Computed values

Task: estimate the rev-vdW-DF2 result for ZrCl₄/(2×1)-O/W(110) with half a monolayer of threefold-site O (coverage 0.88 per nm², reacted: split into ZrCl3 (on O and W) and Cl (on W), 1 Zr-Cl bond opened) (remark: not checked against measurements; other products may be lower).
Answer: adsorption energy with surface reaction, referenced to the gas-phase molecule (exothermic negative) -2.10 eV

Task: estimate the ωB97M-V//r2SCAN+rVV10 result for SiHCl3 adsorbed on fluorinated β-Ga2O3(010), with 2.9 terminal F and 8.7 bridging F per nm² (coverage 0.73 per nm², reacted: split into SiHFCl2 (with F from the surface, on Ga) and Cl (on Ga), 1 Si-Cl bond opened) (remark: not checked against measurements; the surface is metastable, as it has a lower form; other products may be lower).
Answer: adsorption energy with surface reaction, referenced to the gas-phase molecule (exothermic negative) -1.68 eV

Q: What does r2SCAN+rVV10 give for EtSH adsorbed on bare β-Mo2N(001) (coverage 0.69 per nm², reacted: split into C2H5S (on Mo) and H (on Mo), 1 S-H bond opened) (remark: this method missed its lab check; the surface is metastable, as it has a lower form; other products may be lower)?
A: The adsorption energy with surface reaction, referenced to the gas-phase molecule (exothermic negative) is -2.96 eV.

Task: estimate the rev-vdW-DF2//r2SCAN+rVV10 result for Cl2 adsorbed on bare Ge(100), with buckled dimers (p(2×2)) (coverage 0.78 per nm², reacted: split into 2 × Cl (on Ge), 1 Cl-Cl bond opened) (remark: the same calculation in r2SCAN+rVV10 missed its lab check).
Answer: adsorption energy with surface reaction, referenced to the gas-phase molecule (exothermic negative) -4.05 eV

Task: estimate the HSE06-D3//r2SCAN+rVV10 result for hydroxylated monoclinic HfO₂(1̄11) (2.3 terminal OH and 2.3 bridging OH per nm²) with adsorbed XeF₂ (coverage 0.76 per nm², reacted: split into Xe (on Hf) and 2 × F (on Hf), 2 Xe-F bonds opened) (remark: not checked against measurements; other products may be lower).
Answer: adsorption energy with surface reaction, referenced to the gas-phase molecule (exothermic negative) -3.62 eV

Task: estimate the HSE06-D3//r2SCAN+rVV10 result for CO₂/α-cristobalite SiO₂(101) with 4.9 Si–CH₃ nm⁻² (coverage 0.61 per nm², reacted: C2H3O2 (with CH3 from the surface, on Si)) (remark: not checked against measurements; other products may be lower).
Answer: adsorption energy with surface reaction, referenced to the gas-phase molecule (exothermic negative) -0.88 eV

Task: estimate the HSE06-D3//r2SCAN+rVV10 result for O₃ adsorbed on Si₀.₅Ge₀.₅(100) with OH on the Si and H on the Ge of each dimer, on alternate sides of the row (coverage 0.82 per nm², reacted: split into 3 × O (on Si), 2 O-O bonds opened) (remark: not checked against measurements; one random arrangement of the alloy; other products may be lower).
Answer: adsorption energy with surface reaction, referenced to the gas-phase molecule (exothermic negative) -12.48 eV

Task: estimate the HSE06-D3//r2SCAN+rVV10 result for atomic F on the GaN(0001) surface with its top Ga atoms 75% NH₂-capped and 25% NH₃-capped (coverage 0.95 per nm², reacted: HF (with H from the surface, unbound)) (remark: not checked against measurements; the slab has an unscreened polarization field; other products may be lower).
Answer: adsorption energy with surface reaction, referenced to the gas-phase molecule (exothermic negative) -1.92 eV